Computed values

ωB97X-D3(BJ) run on gas-phase silylation Ni(CH2CHCH2)Cp + SiHCl3 → Ni(SiCl3)Cp + CH3CHCH2 finished: first reactant's reacting Ni–C bond length = 1.94 angstrom, BO_Mayer(Ni–C) of the reacting bond in reactant 1 = 1.96, Ni Hirshfeld charge (first reactant) = 0.10 e, R_H–Si (reacting bond in reactant 2) = 1.47 angstrom, second-reactant Mayer bond order for the H–Si bond that undergoes reaction = 0.94